First-principles data

Formula & Space group & System & Functional & Resistivity times mean free path, ρλ (along c) [10⁻¹⁶ Ω m²] \\
\hline
Y3Mg2Al & P4/mmm & in the unit cell of Y3Ag2Al & PBEsol & 15.18 \\